Relaxed structures from a DFT study of Ir on Si's site at the Lomer edge dislocation in Si (Fd-3m)

They can include metastable forms and reference structures, such as a clean host or a free molecule. Learned potentials proposed many of the starting structures, and made any amorphous part.

The defect in the dipole's cell (IrSi559, charge -1), relaxed in r2SCAN:
560
Lattice="19.118 -19.3038 -1.9265 19.1181 19.3038 1.9234 0 0 15.3992" pbc="T T T"
Si 19.197 -17.246 -0.001
Si 21.213 -15.864 -0.002
Si 17.388 -15.838 -0.002
Si 15.894 -11.673 -0.001
Si 19.627 -11.734 -0.002
Si 23.466 -11.729 -0.002
Si 12.127 -11.551 -0.001
Si 25.448 -10.366 -0.002
Si 10.191 -10.292 -0.001
Si 14.05 -10.285 -0.001
Si 17.783 -10.311 -0.001
Si 21.55 -10.339 -0.002
Si 8.272 -6.474 0
Si 12.117 -6.467 -0.001
Si 15.835 -6.291 -0.001
Si 19.538 -6.179 -0.001
Si 23.404 -6.16 -0.002
Si 27.364 -6.046 -0.002
Si 31.277 -6.034 -0.002
Si 10.193 -5.238 0
Si 6.489 -5.025 0
Si 13.9 -5.015 -0.001
Si 17.588 -4.793 -0.001
Si 21.403 -4.794 -0.002
Si 25.313 -4.754 -0.002
Si 33.34 -4.739 -0.002
Si 29.32 -4.572 -0.002
Si 8.999 -1.246 -0.001
Si 11.379 -1.242 0
Si 5.409 -0.766 0
Si 22.781 -0.775 0
Si 1.539 -0.709 0
Si 14.967 -0.744 -0.001
Si 35.904 -0.665 -0.003
Si 26.699 -0.56 -0.002
Si 18.917 -0.535 -0.001
Si 31.964 -0.542 -0.002
Si 20.22 2.019 1.746
Si 18.848 -18.591 1.924
Si 17.577 -14.481 1.923
Si 21.392 -14.492 1.923
Si 19.529 -13.102 1.923
Si 23.393 -13.132 1.923
Si 15.825 -12.986 1.925
Si 10.194 -9.011 1.924
Si 14.054 -8.999 1.924
Si 17.785 -8.973 1.923
Si 21.552 -8.947 1.923
Si 25.45 -8.931 1.923
Si 29.315 -8.929 1.925
Si 8.259 -7.75 1.926
Si 12.125 -7.743 1.924
Si 15.898 -7.608 1.922
Si 19.629 -7.55 1.922
Si 23.472 -7.563 1.923
Si 27.383 -7.487 1.926
Si 10.194 -3.992 1.925
Si 6.582 -3.724 1.926
Si 13.813 -3.711 1.923
Si 17.419 -3.407 1.902
Si 21.242 -3.415 1.919
Si 25.21 -3.38 1.941
Si 33.467 -3.34 1.923
Si 29.324 -3.112 1.927
Si 8.504 -2.479 1.925
Si 11.883 -2.476 1.924
Si 4.985 -2.1 1.925
Si 15.405 -2.082 1.916
Si 23.138 -2.069 1.922
Si 19.244 -1.989 1.892
Si 35.571 -2.019 1.922
Si 27.082 -1.906 1.924
Si 31.573 -1.894 1.923
Si 7.934 1.897 1.924
Si 12.435 1.902 1.925
Si 3.935 2.023 1.925
Si 16.427 2.047 1.918
Si 24.091 2.069 1.896
Si 34.52 2.103 1.922
Si 27.62 2.475 1.917
Si 31.004 2.485 1.925
Si 10.185 3.113 1.925
Si 6.039 3.344 1.924
Si 14.325 3.352 1.928
Si 22.074 3.399 1.881
Si 18.268 3.463 1.925
Si 25.683 3.701 1.917
Si 32.925 3.729 1.924
Si 29.308 3.992 1.922
Si 8.254 7.486 1.925
Si 12.126 7.486 1.925
Si 16.027 7.577 1.927
Si 19.874 7.558 1.922
Si 23.609 7.615 1.923
Si 27.377 7.744 1.922
Si 10.193 8.928 1.925
Si 14.051 8.941 1.926
Si 17.952 8.955 1.925
Si 21.72 8.979 1.923
Si 25.452 9.004 1.925
Si 23.68 12.991 1.923
Si 16.112 13.137 1.925
Si 19.976 13.106 1.924
Si 18.113 14.497 1.924
Si 21.928 14.485 1.924
Si 19.196 -17.246 3.849
Si 21.213 -15.864 3.848
Si 17.387 -15.838 3.848
Si 15.894 -11.673 3.849
Si 19.626 -11.733 3.848
Si 23.466 -11.729 3.848
Si 12.126 -11.551 3.848
Si 25.447 -10.366 3.849
Si 14.05 -10.285 3.848
Si 17.782 -10.31 3.848
Si 21.55 -10.339 3.848
Si 12.118 -6.467 3.848
Si 15.84 -6.284 3.84
Si 19.535 -6.179 3.845
Si 23.402 -6.161 3.849
Si 31.277 -6.034 3.85
Si 13.9 -5.015 3.847
Si 17.593 -4.781 3.831
Si 21.401 -4.794 3.84
Si 33.339 -4.739 3.848
Si 9.002 -1.244 3.849
Si 11.384 -1.242 3.849
Si 5.409 -0.765 3.85
Si 14.979 -0.755 3.845
Si 18.854 -0.694 3.838
Si 22.722 -0.678 3.811
Si 35.902 -0.664 3.847
Si 26.666 -0.547 3.842
Si 31.961 -0.541 3.847
Si 7.543 0.545 3.849
Si 12.839 0.549 3.847
Si 3.602 0.669 3.85
Si 16.783 0.684 3.837
Si 20.658 0.729 3.758
Si 24.524 0.761 3.836
Si 34.095 0.77 3.847
Si 28.12 1.246 3.845
Si 30.502 1.248 3.847
Si 10.188 4.575 3.85
Si 6.165 4.743 3.849
Si 21.901 4.776 3.82
Si 25.599 5.01 3.839
Si 33.015 5.03 3.849
Si 29.308 5.24 3.846
Si 8.228 6.038 3.85
Si 19.967 6.185 3.844
Si 23.658 6.279 3.832
Si 27.381 6.465 3.845
Si 31.229 6.476 3.847
Si 17.954 10.345 3.85
Si 21.722 10.315 3.848
Si 25.454 10.288 3.849
Si 19.878 11.738 3.849
Si 23.611 11.677 3.848
Si 22.117 15.842 3.849
Si 18.293 15.868 3.849
Si 20.309 17.25 3.849
Si 8.272 -6.477 3.852
Si 27.365 -6.049 3.859
Si 10.192 -5.24 3.85
Si 6.489 -5.026 3.85
Si 25.314 -4.76 3.861
Si 29.32 -4.574 3.851
Si 1.538 -0.709 3.85
Si 14.207 4.747 3.852
Si 18.088 4.818 3.85
Si 12.149 6.04 3.852
Si 16.096 6.178 3.855
Si 14.055 10.373 3.851
Si 16.038 11.734 3.85
Si 12.132 11.823 3.851
Si 20.305 2.043 5.739
Si 18.847 -18.591 5.773
Si 17.577 -14.481 5.773
Si 21.392 -14.492 5.773
Si 19.529 -13.102 5.773
Si 23.393 -13.132 5.773
Si 15.824 -12.986 5.774
Si 10.192 -9.013 5.774
Si 14.055 -8.996 5.771
Si 17.784 -8.972 5.772
Si 21.55 -8.947 5.772
Si 25.448 -8.931 5.774
Si 29.315 -8.93 5.777
Si 8.253 -7.758 5.774
Si 12.124 -7.744 5.773
Si 15.899 -7.603 5.768
Si 23.47 -7.563 5.773
Si 19.627 -7.548 5.771
Si 27.383 -7.49 5.779
Si 10.193 -3.992 5.774
Si 6.582 -3.723 5.774
Si 13.808 -3.715 5.773
Si 17.396 -3.444 5.769
Si 21.217 -3.427 5.768
Si 25.163 -3.34 5.77
Si 33.462 -3.339 5.773
Si 29.312 -3.108 5.773
Si 8.504 -2.477 5.774
Si 11.882 -2.477 5.774
Si 4.985 -2.1 5.775
Si 15.403 -2.089 5.77
Si 19.204 -2.035 5.766
Si 23.053 -2.008 5.759
Si 35.569 -2.019 5.772
Si 27.057 -1.891 5.771
Si 31.567 -1.892 5.772
Si 7.937 1.896 5.774
Si 12.447 1.897 5.774
Si 3.935 2.023 5.775
Si 16.45 2.024 5.77
Si 24.099 2.091 5.765
Si 34.519 2.104 5.772
Si 27.621 2.48 5.771
Si 30.999 2.481 5.772
Si 10.191 3.112 5.774
Si 6.041 3.344 5.774
Si 14.342 3.345 5.773
Si 18.291 3.439 5.766
Si 22.109 3.451 5.765
Si 25.694 3.717 5.77
Si 32.921 3.727 5.773
Si 29.31 3.995 5.772
Si 8.255 7.486 5.775
Si 12.127 7.485 5.777
Si 16.029 7.575 5.779
Si 19.876 7.554 5.77
Si 23.601 7.599 5.763
Si 27.375 7.741 5.771
Si 10.193 8.927 5.777
Si 14.053 8.94 5.778
Si 17.953 8.952 5.774
Si 21.721 8.975 5.771
Si 25.444 8.994 5.768
Si 29.307 9.01 5.772
Si 23.68 12.989 5.774
Si 16.112 13.137 5.775
Si 19.976 13.106 5.775
Si 18.114 14.497 5.774
Si 21.928 14.485 5.774
Si 19.196 -17.246 7.698
Si 21.213 -15.864 7.698
Si 17.388 -15.838 7.698
Si 15.894 -11.671 7.698
Si 19.625 -11.733 7.698
Si 23.465 -11.729 7.697
Si 12.129 -11.548 7.699
Si 25.447 -10.367 7.697
Si 14.053 -10.279 7.699
Si 17.782 -10.308 7.698
Si 21.548 -10.339 7.698
Si 8.27 -6.477 7.697
Si 12.116 -6.468 7.698
Si 15.831 -6.297 7.698
Si 19.532 -6.183 7.698
Si 23.396 -6.159 7.698
Si 27.35 -6.033 7.698
Si 31.273 -6.032 7.697
Si 10.191 -5.24 7.698
Si 6.489 -5.025 7.699
Si 13.898 -5.016 7.699
Si 17.582 -4.8 7.698
Si 21.396 -4.794 7.698
Si 25.288 -4.732 7.698
Si 33.337 -4.738 7.697
Si 29.313 -4.569 7.697
Si 9.002 -1.244 7.699
Si 11.384 -1.244 7.699
Si 5.409 -0.766 7.7
Si 14.978 -0.76 7.698
Si 1.538 -0.709 7.7
Si 18.85 -0.704 7.698
Si 22.718 -0.668 7.699
Si 35.902 -0.664 7.697
Si 26.661 -0.543 7.698
Si 31.959 -0.541 7.697
Si 7.544 0.545 7.699
Si 12.841 0.547 7.699
Si 3.602 0.669 7.7
Si 16.785 0.675 7.698
Si 20.654 0.717 7.698
Si 24.524 0.767 7.698
Si 34.095 0.77 7.697
Si 28.118 1.248 7.697
Si 30.5 1.248 7.698
Si 10.191 4.573 7.699
Si 6.166 4.743 7.699
Si 14.216 4.74 7.699
Si 18.111 4.8 7.699
Si 21.918 4.803 7.698
Si 25.603 5.016 7.698
Si 33.015 5.029 7.697
Si 29.312 5.242 7.698
Si 8.23 6.036 7.699
Si 12.155 6.035 7.699
Si 16.109 6.166 7.699
Si 19.973 6.19 7.699
Si 23.671 6.298 7.698
Si 27.385 6.468 7.698
Si 31.232 6.479 7.698
Si 17.955 10.343 7.699
Si 21.723 10.31 7.698
Si 25.447 10.276 7.698
Si 14.054 10.375 7.7
Si 16.038 11.733 7.699
Si 19.88 11.736 7.699
Si 23.611 11.674 7.698
Si 12.131 11.824 7.701
Si 22.116 15.842 7.699
Si 18.291 15.869 7.699
Si 20.308 17.251 7.698
Si 18.848 -18.591 9.623
Si 17.577 -14.481 9.623
Si 21.391 -14.492 9.623
Si 19.528 -13.102 9.623
Si 23.392 -13.132 9.622
Si 15.825 -12.985 9.622
Si 10.194 -9.011 9.624
Si 14.057 -8.995 9.626
Si 17.784 -8.972 9.624
Si 21.55 -8.947 9.623
Si 25.449 -8.932 9.621
Si 29.316 -8.931 9.617
Si 8.259 -7.75 9.623
Si 12.126 -7.742 9.624
Si 15.9 -7.603 9.63
Si 23.47 -7.563 9.622
Si 19.628 -7.549 9.625
Si 27.383 -7.49 9.616
Si 10.192 -3.993 9.623
Si 6.582 -3.723 9.624
Si 13.808 -3.715 9.624
Si 17.395 -3.444 9.628
Si 21.217 -3.427 9.627
Si 25.163 -3.34 9.626
Si 33.463 -3.34 9.622
Si 29.312 -3.108 9.622
Si 8.504 -2.478 9.624
Si 11.881 -2.478 9.624
Si 4.985 -2.1 9.624
Si 15.403 -2.089 9.627
Si 19.204 -2.035 9.63
Si 23.053 -2.008 9.638
Si 35.569 -2.019 9.622
Si 27.057 -1.891 9.624
Si 31.567 -1.892 9.622
Si 7.937 1.896 9.624
Si 12.447 1.896 9.624
Si 3.935 2.023 9.624
Si 16.45 2.024 9.627
Si 24.099 2.091 9.632
Si 34.519 2.104 9.622
Si 27.621 2.48 9.624
Si 30.999 2.481 9.623
Si 10.191 3.112 9.624
Si 6.041 3.344 9.624
Si 14.342 3.345 9.625
Si 18.291 3.439 9.631
Si 22.11 3.452 9.632
Si 25.694 3.717 9.626
Si 32.921 3.726 9.622
Si 29.31 3.995 9.623
Si 8.255 7.484 9.623
Si 12.129 7.482 9.622
Si 16.03 7.574 9.62
Si 19.876 7.554 9.627
Si 23.601 7.599 9.634
Si 27.376 7.741 9.625
Si 10.196 8.922 9.623
Si 14.054 8.938 9.62
Si 17.954 8.952 9.624
Si 21.721 8.975 9.625
Si 25.445 8.994 9.628
Si 29.308 9.011 9.623
Si 23.68 12.99 9.622
Si 16.11 13.137 9.623
Si 19.975 13.106 9.623
Si 18.112 14.497 9.623
Si 21.927 14.485 9.623
Si 20.305 2.044 9.658
Si 19.196 -17.247 11.548
Si 21.213 -15.864 11.547
Si 17.388 -15.838 11.548
Si 15.894 -11.673 11.548
Si 19.626 -11.733 11.548
Si 23.466 -11.729 11.547
Si 12.127 -11.551 11.549
Si 25.447 -10.366 11.546
Si 10.191 -10.292 11.549
Si 14.051 -10.285 11.549
Si 17.783 -10.31 11.549
Si 21.55 -10.339 11.547
Si 8.273 -6.475 11.549
Si 12.118 -6.467 11.549
Si 23.402 -6.162 11.546
Si 27.365 -6.049 11.537
Si 31.278 -6.036 11.545
Si 10.193 -5.238 11.549
Si 6.489 -5.025 11.549
Si 25.314 -4.76 11.534
Si 33.339 -4.739 11.547
Si 29.32 -4.575 11.544
Si 9.002 -1.244 11.549
Si 11.384 -1.243 11.549
Si 5.409 -0.766 11.549
Si 1.539 -0.709 11.549
Si 35.903 -0.665 11.546
Si 31.961 -0.541 11.548
Si 7.543 0.545 11.549
Si 3.602 0.668 11.549
Si 34.095 0.769 11.547
Si 28.12 1.246 11.549
Si 30.502 1.248 11.549
Si 10.188 4.574 11.549
Si 6.165 4.743 11.549
Si 14.207 4.746 11.547
Si 18.088 4.818 11.547
Si 33.016 5.031 11.546
Si 29.309 5.241 11.549
Si 8.228 6.037 11.548
Si 12.15 6.038 11.547
Si 16.096 6.178 11.544
Si 31.23 6.478 11.547
Si 17.954 10.345 11.548
Si 21.722 10.315 11.548
Si 25.454 10.288 11.547
Si 14.056 10.372 11.546
Si 16.038 11.734 11.548
Si 19.878 11.738 11.548
Si 23.611 11.677 11.547
Si 12.132 11.822 11.546
Si 22.116 15.842 11.548
Si 18.291 15.868 11.548
Si 20.308 17.25 11.548
Si 15.841 -6.284 11.557
Si 19.535 -6.179 11.551
Si 13.901 -5.015 11.551
Si 17.594 -4.781 11.566
Si 21.401 -4.794 11.555
Si 14.979 -0.755 11.552
Si 18.854 -0.694 11.558
Si 22.722 -0.678 11.586
Si 26.666 -0.547 11.553
Si 12.839 0.548 11.551
Si 16.783 0.683 11.56
Si 20.657 0.729 11.639
Si 24.524 0.761 11.56
Si 21.902 4.776 11.576
Si 25.6 5.01 11.557
Si 19.967 6.185 11.553
Si 23.659 6.279 11.564
Si 27.381 6.466 11.55
Si 18.849 -18.591 13.473
Si 17.577 -14.481 13.473
Si 21.392 -14.493 13.472
Si 19.529 -13.102 13.473
Si 23.392 -13.132 13.472
Si 15.825 -12.987 13.473
Si 10.194 -9.011 13.474
Si 14.054 -8.999 13.474
Si 17.785 -8.973 13.474
Si 21.552 -8.947 13.472
Si 25.45 -8.932 13.472
Si 29.315 -8.929 13.471
Si 8.258 -7.75 13.474
Si 12.125 -7.743 13.474
Si 15.898 -7.608 13.475
Si 19.629 -7.55 13.474
Si 23.472 -7.564 13.472
Si 27.383 -7.488 13.47
Si 10.195 -3.991 13.474
Si 6.582 -3.724 13.474
Si 13.813 -3.711 13.475
Si 17.42 -3.406 13.495
Si 21.242 -3.415 13.477
Si 25.21 -3.38 13.454
Si 33.467 -3.34 13.472
Si 29.324 -3.113 13.467
Si 8.504 -2.479 13.473
Si 11.884 -2.475 13.475
Si 4.985 -2.1 13.474
Si 15.406 -2.082 13.481
Si 23.138 -2.068 13.475
Si 19.244 -1.989 13.504
Si 35.571 -2.019 13.472
Si 27.082 -1.906 13.47
Si 31.572 -1.894 13.472
Si 7.933 1.897 13.474
Si 12.435 1.901 13.473
Si 3.934 2.023 13.474
Si 16.427 2.046 13.478
Si 24.091 2.069 13.501
Si 34.52 2.104 13.471
Si 27.62 2.475 13.478
Si 31.004 2.485 13.47
Si 10.185 3.112 13.473
Si 6.039 3.344 13.474
Si 14.325 3.351 13.471
Si 22.074 3.399 13.516
Si 18.267 3.463 13.473
Si 25.683 3.7 13.479
Si 32.925 3.729 13.47
Si 29.308 3.992 13.473
Si 8.254 7.485 13.473
Si 12.126 7.485 13.472
Si 16.027 7.577 13.471
Si 19.874 7.558 13.475
Si 23.609 7.615 13.474
Si 27.378 7.744 13.473
Si 10.193 8.927 13.472
Si 14.052 8.94 13.471
Si 17.952 8.955 13.473
Si 21.72 8.979 13.473
Si 25.452 9.004 13.471
Si 23.68 12.99 13.472
Si 16.112 13.137 13.473
Si 19.976 13.106 13.473
Si 18.113 14.497 13.473
Si 21.928 14.485 13.473
Si 20.22 2.019 13.65
Si 7.542 0.545 15.399
Si 12.829 0.552 15.399
Ir 20.819 0.647 15.398
Si 3.602 0.669 15.399
Si 16.767 0.694 15.398
Si 24.549 0.704 15.398
Si 34.097 0.769 15.396
Si 28.138 1.237 15.397
Si 30.515 1.254 15.397
Si 10.186 4.574 15.399
Si 6.165 4.743 15.398
Si 14.205 4.748 15.399
Si 18.08 4.825 15.398
Si 21.923 4.814 15.398
Si 25.603 5.014 15.398
Si 33.016 5.029 15.397
Si 29.311 5.241 15.397
Si 8.227 6.038 15.398
Si 12.148 6.04 15.399
Si 16.093 6.183 15.399
Si 19.965 6.189 15.398
Si 23.675 6.304 15.398
Si 27.384 6.466 15.397
Si 31.232 6.477 15.397
Si 17.954 10.346 15.398
Si 21.722 10.315 15.398
Si 25.453 10.288 15.398
Si 14.055 10.373 15.398
Si 16.038 11.734 15.398
Si 19.878 11.739 15.398
Si 23.611 11.677 15.398
Si 12.132 11.823 15.398
Si 22.117 15.842 15.398
Si 18.293 15.868 15.398
Si 20.309 17.251 15.398
